First-principles data

Formula & Case & Functional & Remark & Frequency of the soft mode polarized along a [cm-1] & Soft-mode frequency (E ∥ b) [cm-1] & Soft-mode frequency along the c axis [cm-1] & Soft-mode fraction of the ionic dielectric constant along a & Soft-mode share of the b-axis lattice permittivity & Fractional soft-mode contribution to ε$_{ion}$ along c \\
\hline
perovskite SrHfO3 with 1 Bi for Sr and 1 Li for Sr in 8 formula units & lowest arrangement found, stress-free, space group Pm, pseudocubic axes a ≤ b ≤ c & r²SCAN+rVV10 & this method missed its lab check; the cell is polar, so this may be a frozen ferroelectric's response & 68 & 237 & 31 & 0.15 & 0.11 & 0.66 \\
rutile TiO2 with 1 In for Ti and 1 interstitial H in 16 formula units & lowest arrangement found, stress-free, space group P1, the ideal rutile cell's axes a ≤ b & LDA & the same calculation in r2SCAN+rVV10 missed its lab check; the rutile cell can't hold a distortion that may lower it; the cell is polar, so this may be a frozen ferroelectric's response; undoped rutile TiO2 comes out much too soft & 111 & 102 & 76 & 0.11 & 0.11 & 0.20 \\
perovskite-phase BaTiO$_{3}$ with Nd occupying 1 of the Ba sites and Al occupying 1 of the Ti sites in 8 formula units & one special quasirandom structure relaxed to zero stress, space group R3m, pseudocubic a ≤ b ≤ c & LDA & the same calculation in r2SCAN+rVV10 missed its lab check; the cell is polar, so this may be a frozen ferroelectric's response & 65 & 65 & 65 & 0.34 & 0.34 & 0.34 \\
anatase TiO2 with 4 P for Ti and 1 Ti vacancy in 12 formula units & lowest arrangement found, stress-free, space group P1, the ideal anatase cell's axes a ≤ b & r²SCAN+rVV10 & this method missed its lab check; the anatase cell is partly reconstructed & 344 & 326 & 344 & 0.08 & 0.12 & 0.11 \\